{"compound": "gaseous SiCpCl2", "system": "name: dichloro(cyclopentadienyl)silicon", "method": "binary-encounter-Bethe (BEB) theory on G0W0 levels//ωB97X-D3(BJ)", "remark": "not checked against measurements", "electron kinetic energy at the ionisation cross-section peak (E_peak) [eV]": 68}
{"compound": "wurtzite AlN", "space_group": "P63mc", "system": "Ca on Al's site, charge 0, spin 1/2, about Cs symmetry, nucleus: Al with 4 N at 1.87 to 1.90 Å, 4.53 Å from the atom with the most spin, mean of 2 alike", "method": "HSE06 hybrid DFT", "remark": "the isotropic part lacks core polarization", "²⁷Al isotropic hyperfine coupling constant [MHz]": 2.38, "²⁷Al dipolar hyperfine coupling b (A∥ = a_iso + 2b) [MHz]": 1.63}
{"compound": "the aqueous cleavage of the Si-O bond of Si(OH)3-OH by H3PO4", "system": "no further explicit waters, etchant at 1 mol/L, associative path", "method": "ωB97M-V/SMD//B3LYP-D4", "remark": "this method missed its lab check", "largest free energy barrier at 25 °C measured from the reactants or any preceding minimum [kJ/mol]": 60.1, "per-bond log10 TST rate (rate in s⁻¹) for 1 M etchant at T = 25 °C": 2.3, "decimal logarithm of the second-order Eyring rate coefficient per bond in dm³ mol⁻¹ s⁻¹ at 25 °C and infinite dilution": 2.3}
{"compound": "Si(001) surface with a 2×1 surface unit cell and H termination", "system": "reaction SiCl4(g) + H* → SiCl3* + HCl(g) (exchange with a surface group; the two bonds swap partners) at a surface Si atom, in-plane supercell area 2.36 nm²", "method": "rev-vdW-DF2//r²SCAN+rVV10", "remark": "not checked against measurements", "barrier height referenced to the adsorbed state [eV]": 1.85, "apparent barrier referenced to separated reactants [eV]": 1.55, "reverse activation energy from the adsorbed products [eV]": 1.37, "ΔE‡_overall, largest rise from any state to a subsequent one, desorption step included [eV]": 1.85}
{"compound": "a-InGaZnO (In:Ga:Zn = 1:3:2)", "system": "O atom (bonded to 1 Ga and 3 Zn; 2.73 Å from the defect) at an O vacancy holding two H (charge +2; as one H on metal and a hydroxyl; the missing O was bonded to 1 Ga and 3 Zn; nearest metals Zn at 1.8 Å, Zn at 1.9 Å, Ga at 2.2 Å, Zn at 2.9 Å and Ga at 3.3 Å)", "method": "r2SCAN meta-GGA", "remark": "such values missed their lab check; a learned potential made the glass", "¹⁷O quadrupole coupling C_Q (eQV_zz/h) [MHz]": 3.12, "asymmetry ηQ of the quadrupole coupling tensor": 0.84}
{"compound": "C", "space_group": "Fd-3m", "system": "W on C's site, charge +1, spin 1/2, about D2d symmetry, nucleus: C with 3 C at 1.50 to 1.52 Å and 1 W at 1.86 Å, 1.86 Å from the atom with the most spin, mean of 4 alike", "method": "r²SCAN on HSE06 geometries", "remark": "in a test radical the isotropic part was over 25% off the all-electron value", "¹³C isotropic hyperfine parameter a_iso [MHz]": -12.7, "dipolar part of the ¹³C hyperfine interaction, (A∥ − A_iso)/2 [MHz]": -0.81}
{"compound": "SiHCl3 adsorbed on Co/Si-terminated CoSi(100) precovered with 1.9 (Cp) per nm²", "system": "1.56 nm² cell", "method": "RPBE//rev-vdW-DF2", "remark": "the same calculation in rev-vdW-DF2 missed its lab check on clean surfaces; a pose with a barely broken bond is lower; an adsorbed state may be short-lived; it may split as it lands; the clean surface's cell may differ in width; it binds differently on the clean surface", "E_ads − E_ads(clean surface), positive if weaker [eV]": 0.24}
{"compound": "hexagonal GeO2", "system": "Rh incorporated on the Ge sublattice (RhGe), dopant-favourable growth limit, (Δμ_Rh, Δμ_Ge) = (-0.21, -2.57) eV with respect to the elements", "method": "r²SCAN with HSE06 band edges", "remark": "an unsure finite-size correction; not checked against measurements", "E_f(q = +3, EF = E_VBM) [eV]": -0.11, "E_f(q = -3, EF = E_VBM) [eV]": 18.14}
{"compound": "gaseous SnFCl2", "system": "name: dichlorofluorotin", "method": "G0W0@ωB97X-D3(BJ)//ωB97X-D3(BJ)", "remark": "not checked against measurements", "electron binding energy of occupied level 1, numbered downward from the highest with degenerate levels taken together [eV]": 10.3, "electron binding energy of occupied level 2, numbered downward from the highest with degenerate levels taken together [eV]": 12.3, "electron binding energy of occupied level 3, numbered downward from the highest with degenerate levels taken together [eV]": 12.6, "electron binding energy of occupied level 4, numbered downward from the highest with degenerate levels taken together [eV]": 13.0, "electron binding energy of occupied level 5, numbered downward from the highest with degenerate levels taken together [eV]": 13.3, "electron binding energy of occupied level 6, numbered downward from the highest with degenerate levels taken together [eV]": 13.8}
{"compound": "a-InZnO (In:Zn = 5:1)", "system": "O atom (neighbours In at 2.08 Å (which has 5 O), Zn at 2.11 Å (4 O), In at 2.20 Å (5 O), In at 2.36 Å (6 O); 2.85 Å from the defect) at an O vacancy (charge 0; the missing O was bonded to 2 In and 1 Zn; nearest metals Zn at 1.7 Å, In at 2.1 Å, In at 2.5 Å, Zn at 2.7 Å and In at 3.0 Å), broadening = 1 eV, energy calibrated to expt. ZnO peak", "method": "LAK with a full core hole on r²SCAN geometries", "remark": "not checked against measurements; a learned potential made the glass; it may ionize in a larger cell", "O K-edge XANES peak height (absolute cross section, peak 1 of 3) [Mb]": 1.21, "O K-edge absorption cross section at the 2nd of 3 peaks [Mb]": 0.57, "O K-edge absorption cross section at the 3rd of 3 peaks [Mb]": 0.38}
{"compound": "*H2O2 → *OOH + *H on PF3*-precovered Ir(111), 2.9 PF3* nm⁻²", "system": "slab cell with a surface area of 1.03 nm²", "method": "harmonic transition-state theory on optB88-vdW//rev-vdW-DF2", "remark": "the same calculation in rev-vdW-DF2 missed its lab check on clean surfaces' barriers; any barrier to entering the layer is left out; may be too fast, as any rise to the separated fragments isn't counted; a reactant or product has no intact minimum; further bonds break past the saddle", "decadic logarithm of the reactive sticking coefficient at 300 °C in the absence of blocking by the layer": -1.7}
{"compound": "*CH3CH2OH → *CH3CH2O + *H on CH2CHCH2*-precovered Rh(111), 3.0 CH2CHCH2* nm⁻²", "system": "slab cell with a surface area of 1.01 nm²", "method": "rev-vdW-DF2", "remark": "this method missed its lab check on clean surfaces' barriers; it binds differently on the clean surface", "transition-state energy relative to that on the clean surface, both referenced to the gas phase [eV]": 0.01}
{"compound": "gas-phase ligand-exchange reaction IrCl(CO)3 + SiH3N(CH3)2 → Ir(N(CH3)2)(CO)3 + SiH3Cl", "method": "PW6B95-D3(BJ)//ωB97X-D3(BJ)", "remark": "not checked against measurements; the saddle lies below the separated products", "Δ‡H at 298 K (singlet PES, referenced to separated reactants) [kJ/mol]": 39.0}
{"compound": "isolated titanium adatom supported on monolayer hexagonal BN", "method": "transition-state theory on HSE06//r²SCAN+rVV10 with r²SCAN+rVV10's prefactor", "remark": "the same calculation in r2SCAN+rVV10 missed its lab check on barriers", "single-path hopping rate in the most favourable direction at 25 °C [s⁻¹]": 9.8e+09, "single-path hopping rate in the most favourable direction at 100 °C [s⁻¹]": 3.4e+10, "single-path hopping rate in the most favourable direction at 250 °C [s⁻¹]": 1.5e+11}
{"compound": "6-atom Au cluster on β-Si3N4(10-10) with 4.5 NH2 and 4.5 NH per nm²", "system": "lowest-energy geometry found, no chemical reaction with the support", "method": "r²SCAN+rVV10", "remark": "this method missed its lab check", "formation energy per atom with respect to bulk metal [eV]": 1.05, "cluster binding energy per atom with respect to atoms in vacuum (> 0 if bound) [eV]": 2.77, "splitting energy into 4-atom + 2-atom adsorbed clusters [eV]": 0.33, "splitting energy into 3-atom + 3-atom adsorbed clusters [eV]": 1.53}
{"compound": "amorphous In-Ga-Zn oxide (In:Ga:Zn = 2:3:1)", "system": "O atom (neighbours Ga at 1.83 Å (which has 5 O), Ga at 1.96 Å (5 O), In at 2.26 Å (5 O)), defect-free, quenched sample 1, rearranged to a lower form, 1 eV broadening, energy scale calibrated to ZnO's measured peak", "method": "r²SCAN with half a core hole", "remark": "not checked against measurements; a learned potential made the glass", "O K-edge XANES peak height (absolute cross section, peak 1 of 2) [Mb]": 0.92, "O K-edge absorption cross section at the 2nd of 2 peaks [Mb]": 1.36}
{"compound": "monoclinic HfO2", "space_group": "P21/c", "system": "Ba on Hf's site next to F on O's site, in its lowest form at each charge", "method": "HSE06 hybrid DFT", "remark": "not checked against measurements", "ΔE^f (q = -3, EF = Ev, hydrostatic, ΔV/V0 = -1.5%) [meV]": 414, "ΔE^f (q = -3, EF = Ev, hydrostatic, ΔV/V0 = +1.5%) [meV]": -363, "change in defect formation energy at -2% biaxial strain in the (001) plane for charge state -3, with the Fermi level at the VBM [meV]": 791, "ΔEf (q = -3, EF = E_VBM) at -1% strain under uniaxial stress along [100] [meV]": 162, "ΔEf (q = -3, EF = E_VBM) at +1% strain under uniaxial stress along [100] [meV]": -170}
{"compound": "protolytic cleavage of a ligand from In(CH3)3 by (CH3)2NNH2 yielding In(CH3N(CH3)NH)(CH3)2 and CH4 in the gas phase", "method": "ωB97X-D3(BJ)", "entropy of activation at 298 K and 1 bar (singlet pathway, from separated reactants) [J/(mol K)]": -185.7, "zero-point energy correction to the activation enthalpy from separated reactants (singlet pathway) [kJ/mol]": -7.6}
{"compound": "subsurface H_i beneath Si/Ti-terminated Ti5Si3(0001)", "system": "10.4 H/nm² adlayer (5 per cell), weakest-bound atom placed in its most stable position at most 2.15 Å beneath the surface, all others adsorbed", "method": "r²SCAN+rVV10 on rescaled rev-vdW-DF2 geometries", "remark": "the same calculation in rev-vdW-DF2 missed its lab check on pure metals; the slab may have a lower magnetic state", "relative energy (on-surface hydrogen taken as zero) [eV]": -0.46}
{"compound": "a-InGaZnO (In:Ga:Zn = 3:1:1)", "system": "Zn atom (bonded to 4 O; 2.66 Å from the defect) at an O vacancy (charge +2; the missing O was bonded to 3 In and 1 Zn; nearest metals In at 2.5 Å, In at 2.6 Å, Zn at 2.7 Å, In at 2.9 Å and In at 3.4 Å)", "method": "LAK on r²SCAN geometries", "remark": "such values missed their lab check; a learned potential made the glass", "C_Q (e²qQ/h) of ⁶⁷Zn [MHz]": -39.1}
{"compound": "Si0.5Ge0.5(100) with Si–OH and Ge–H on every dimer, alternating between the two sides of the row", "system": "etch step (*Ge)2(*GeH)Si(OH) + HCl(g) → (*Ge)2SiCl(OH) + *GeH2 (HCl breaking the Si-Ge dimer bond), fourfold-coordinated Si, initially 1.66 Å from O and 2.39/2.39/2.46 Å from its Ge neighbors, 2.46 Å bond dissociates, 1.22 nm² simulation cell", "method": "HSE06-D3(BJ)//r²SCAN+rVV10", "remark": "its k-points omit Γ, so the gap may be too wide; one random arrangement of the alloy", "computed pre-reaction bandgap of the thin slab with surface states [eV]": 1.89, "slab HOMO energy vs. vacuum before the reaction step [eV]": -4.99, "lowest unoccupied orbital energy of the initial slab on the absolute vacuum scale [eV]": -3.10, "computed post-step slab gap (thin slab, incl. surface states, free of gaseous products) [eV]": 1.92, "vacuum-referenced energy of the slab's highest occupied state after reaction and desorption of any volatile product [eV]": -5.08, "E_LUMO of the reacted slab (E_vac = 0, any gas product removed) [eV]": -3.15}
{"compound": "product complex of the gas-phase reaction Hf(CH3O)(MeCp)2(CH3) + SiH(NH2)3 → HfH(MeCp)2(CH3) + Si(NH2)3(OCH3)", "system": "singlet; second reactant: a molecular model of a hydride on nitride; surface modeled: silicon nitride", "method": "PW6B95-D3(BJ)//ωB97X-D3(BJ)", "remark": "not checked against measurements", "relative enthalpy at 298 K (vs. separated reactants) [kJ/mol]": -5.2}
{"compound": "a-InZnO (In:Zn = 2:1)", "system": "In atom (bonded to 4 O at 2.06 to 2.15 Å), defect-free, melt-quenched sample 4", "method": "r2SCAN meta-GGA", "remark": "such values missed their lab check, which had only other elements; a learned potential made the glass", "quadrupole coupling constant C_Q of ¹¹⁵In [MHz]": 193, "asymmetry ηQ of the quadrupole coupling tensor": 0.21}
{"compound": "gas-phase formation of SnI2 and HCl from SnClI and HI by protonolysis", "method": "ωB97X-D3(BJ)", "entropy of activation at 298 K and 1 bar (singlet pathway, from separated reactants) [J/(mol K)]": -147.5, "zero-point energy correction to the activation enthalpy from separated reactants (singlet pathway) [kJ/mol]": -1.7}
{"compound": "am-Ga2O3", "system": "O atom (bonded to 3 Ga; 3.60 Å from the defect) at an O vacancy holding one H (charge -1; as H on metal; the missing O was bonded to 3 Ga; nearest metals Ga at 2.0 Å, Ga at 2.0 Å, Ga at 2.6 Å, Ga at 2.7 Å and Ga at 3.0 Å)", "method": "LAK on r²SCAN geometries", "remark": "such values missed their lab check; a learned potential made the glass; metals trap two of the electrons", "¹⁷O quadrupole coupling C_Q (eQV_zz/h) [MHz]": 4.23}
{"compound": "bare Ge(100) in the p(2×2) buckled-dimer reconstruction", "system": "N atom (in NH2; bonded to 2 H, and to Ge of the surface) of the adsorbed product of the step NH3 → NH2* + H* (NH3 dissociates at a bond to H), surface coverage 0.78 nm⁻²", "method": "r²SCAN ΔSCF on r²SCAN+rVV10 geometries", "remark": "the product may have lower forms", "binding energy Eb of the nitrogen 1s level with respect to the vacuum level of the surface without adsorbates (calibrated to one measured line) [eV]": 402.56}
{"compound": "interface model of monoclinic HfO2(001) on a-SiO2", "system": "O atom (bonded to 4 Hf at 2.16 to 2.30 Å; 3.1 Å from the defect's centre; 5.2 Å into the monoclinic HfO2 from the interface) at interstitial H (charge +1; 5.6 Å into the monoclinic HfO2 from the interface) in a stack", "method": "r²SCAN ΔSCF on HSE06 geometries", "remark": "atoms' shifts narrowly missed their lab check; one small model of the interface", "O 1s XPS peak shift on the binding-energy scale, measured from the mean position inside the defect-free monoclinic-phase HfO2 [eV]": 0.63}
{"compound": "an adlayer of OH on Al/Ru-terminated RuAl(110)", "system": "1.01 nm² cell", "method": "rev-vdW-DF2", "Φ(θ = 1.0 nm⁻²) [eV]": 4.50, "average QTAIM (Bader) charge per adsorbate at 1.0 nm⁻² [e]": -0.85, "Φ(θ = 3.9 nm⁻²) [eV]": 3.40, "average QTAIM (Bader) charge per adsorbate at 3.9 nm⁻² [e]": -0.86, "Φ(θ = 5.9 nm⁻²) [eV]": 2.79, "average QTAIM (Bader) charge per adsorbate at 5.9 nm⁻² [e]": -0.87}
{"compound": "(Sc, W) co-doped monoclinic HfO2 (P21/c) with 12.5% Sc and 6.25% W on the cation sites", "system": "fully relaxed Hf26Sc4W2O64 supercell, one special quasi-random structure", "method": "r²SCAN+rVV10", "remark": "not checked against measurements", "short lattice constant of the pseudocubic cell [Å]": 5.073, "intermediate pseudocubic lattice parameter [Å]": 5.168, "maximum pseudocubic lattice parameter [Å]": 5.239}
{"compound": "bare m-ZrO2(001) surface", "system": "etch step NF3(g) → F (on 2 Zr) + NF2 (near the surface, with no covalent bond to it) (NF3 breaking its N-F bond), 1.07 nm² slab cell", "method": "rev-vdW-DF2//r²SCAN+rVV10", "remark": "not checked against measurements; the surface is metastable, as it has a lower form", "adsorption energy before reaction (negative if bound) [eV]": -0.31, "product energy with respect to the separated reactants [eV]": -0.58}
{"compound": "gas-phase protolysis ScCp2Cl + HCOOH → Sc(HCOO)CpCl + CpH", "method": "PBE0-D3(BJ)//ωB97X-D3(BJ)", "remark": "the same calculation in ωB97M-V missed its lab check on activation energies", "Δ‡H at 298 K (singlet PES, referenced to separated reactants) [kJ/mol]": -22.7}
{"compound": "Br/Al(111) at a coverage of 1.2 atoms/nm²", "system": "recoil ejection of AlBr from the surface, T = 0 K, supercell area 0.83 nm², one trajectory following a 2.963 eV outward normal recoil of the whole AlBr species, with its Al atom 2.37 Å deeper than the topmost atom and 6 Al–Al bonds to the surface", "method": "r²SCAN molecular dynamics", "displacement of the most displaced slab atom as the departing AlBr clears the surface [Å]": 0.25}